Simulation summary

Compound, Symmetry, System, Method, Remark, Result
cadmium manganese telluride Cd₂MnTe₃, "Cm, No. 8", -, GGA-PBEsol, -, shortest distance from Cd to its first shell of neighbours 2.783 Å; longest distance from Cd to its first shell of neighbours 2.806 Å
PbCdS₂O₆, "Pm, No. 6", uniaxial [001] strain of +3%, GGA-PBEsol, doubtful, shortest distance from Cd to its first shell of neighbours 2.394 Å